{"compound": "substitutional Co on the Al sublattice at the Σ7 (321)/[1̄11] STGB in CsCl-type NiAl", "system": "solute on the Al site 0.5 Å away from the interface plane, boundary area of 0.92 nm² per solute atom", "method": "DFT (r2SCAN)", "remark": "not checked against measurements", "segregation energy from a substitutional site in bulk NiAl (negative if bound) [eV]": -0.29}